DFT results

rev-vdW-DF2 predicts that ordered InTe0.5Se0.25S0.25 (space group R3m) has an enthalpy of formation of -0.45 eV atom⁻¹. DFT-r2SCAN gives In5GaP4Sb2 (space group Pm) an enthalpy of formation of -0.30 eV atom⁻¹. r2SCAN+SOC gives Ti2Pd3Au4 (space group C2/m) (remark: doubtful: it includes the strain energy of another functional's geometry) an enthalpy of formation of -0.50 eV atom⁻¹. DFT-PBEsol predicts that Zr2PtSiGe (space group I4/m) has an enthalpy of formation of -1.00 eV atom⁻¹. r2SCAN+rVV10 gives InPtAu6 (space group I4/mmm) (remark: doubtful: it includes the strain energy of another functional's geometry) an enthalpy of formation of -0.12 eV atom⁻¹. MACE-MPA-0 (machine-learned potential) predicts that Mn6Zn7 (space group R-3m) (remark: not the ground state) has an enthalpy of formation of 0.14 eV atom⁻¹. r2SCAN+D3(BJ) predicts that TaW3Se8 (space group P-6m2) has an enthalpy of formation of -0.68 eV atom⁻¹. DFT-PBEsol predicts that NaLi2MoO4 (space group P-42c) has an enthalpy of formation of -1.96 eV atom⁻¹. r2SCAN+D3(BJ) predicts that VW3S4Se4 (space group Imm2) has an enthalpy of formation of -0.83 eV atom⁻¹. DFT-PBEsol gives PbZrSe3 (space group Pm-3m) an enthalpy of formation of -0.67 eV atom⁻¹. mBEEF predicts that Zr3PtNiMnAl3 (space group P-6) has an enthalpy of formation of -0.74 eV atom⁻¹. SevenNet-l3i5 (machine-learned potential) gives CaCo5 (space group P6/mmm) an enthalpy of formation of 0.02 eV atom⁻¹.